We ran rev-vdW-DF2 on the band of the symmetric Si-Cl stretch of Cl bonded to Si (mixed with the Si-Si stretch of SiH bonded to two Cl and Si; one mode per cell) at the reacting site after the step SiHCl3(g) → SiHCl2* + Cl* (at two bonded surface atoms (bare Si and bare Si)) on Si(110) with adsorbed H covering the rest of the surface (in-plane cell area of 1.3 nm²) (remark: the product may have lower forms) and found that its harmonic frequency ω is 508 cm⁻¹.

When the band of the antisymmetric C-H stretch of CH2 bonded to C and N (the lower in wavenumber of 2 such; one mode per cell) at the reacting site after the step O-H* + Hf(NEtMe)4 → O-Hf(NEtMe)3* + HNEtMe on α-cristobalite SiO2(101) with 4.9 single silanols per nm² (1.6 nm² cell) is calculated with rev-vdW-DF2 (remark: such values missed their lab check in r2SCAN+rVV10; the product may have lower forms), the harmonic frequency ω is 2861 cm⁻¹.

We ran rev-vdW-DF2 on the band of the N-H stretch of hydrogen-bonded NH bonded to two Si (9 modes per cell) on β-Si₃N₄(0001) with surface densities of 6.0 nm⁻² for OH and 6.0 nm⁻² for NH (in-plane cell area of 1.5 nm²) (remark: such values missed their lab check in r2SCAN+rVV10) and found that its intensity-weighted centroid of the harmonic frequencies is 3276 cm⁻¹.